Calculated properties

r²SCAN gives lithium calcium arsenide (Li$_{4}$CaAs$_{2}$) (space group R$\bar{3}$m) an energy above the ground-state hull of 6 meV/atom, a cohesive energy (E$_{coh}$) of 3.01 eV per atom and a mass density of 2.88 g/cc.

r2SCAN+U predicts that calcium ferrite (space group I4$_{1}$/amd) has a V$_{zz}$ at the O nucleus of -4.31 ×10²¹ V/m², a quadrupole asymmetry parameter for oxygen of 0.11, an O quadrupolar coupling constant C$_{Q}$ (absolute value) of 2.67 MHz and a maximum oxygen nuclear quadrupole resonance (NQR) frequency of 0.799 MHz.

HSE06 predicts that Tl$_{3}$SeI (space group P6$_{3}$/mmc) has a theoretical E$_{g}$^dir of 1.51 eV, a theoretical band gap with SOC of 1.28 eV and a theoretical lowest direct energy gap with spin–orbit effects of 1.28 eV.

r2SCAN+rVV10 predicts that C$_{9}$H$_{11}$Cl$_{2}$NO$_{2}$ (space group C2/m) has an atomic volume of 9 Å3/atom.

r²SCAN gives PrRh3B2 (space group P6/mmm) an unscreened free-electron (Drude) plasma energy of 4.93 eV, a minimum Drude plasma frequency over polarization directions of 3.23 eV, a position of the lowest plasmon resonance of 12.65 eV, a LSPR quality factor −ε′/ε″ (λ = 633 nm) of 0.21, a solar absorptivity of the opaque material of 41 % and a visible transmittance T$_{vis}$ at a film thickness of 10 nm of 30 %.

r2SCAN+rVV10 gives ZrTeSe (space group P3m1) a theoretical energy band gap of 0.0 eV.

r2SCAN shifted to the HSE06 gap gives TlGeBrF$_{6}$ (space group P1) a principal refractive index at 589 nm (23° from b) of 1.71, a refractive index at 14° from [001] at a wavelength of 589 nm of 1.87 and a refractive index n along [100] at λ = 589 nm of 2.34.

r²SCAN predicts that chromium manganese gold nitride (Cr$_{2}$MnAuN) (space group Pmm2) has an absolute local spin moment on Cr including SOC of 2.59 μB and an absolute local spin moment on Mn including SOC of 3.36 μB.